1. gaseous Zn(iBu), name: isobutylzinc: ωB97M-V//ωB97X-D3(BJ) Zn 4s character of the orbital vacated on vertical ionization 47 %, C 2p character of the orbital vacated on vertical ionization 30 %, C 2s character of the orbital vacated on vertical ionization 5 %, hole-orbital weight outside the occupied free-atom shells (vertical ionization) 13 %, RMS radius of the orbital vacated by vertical ionization 2.0 Å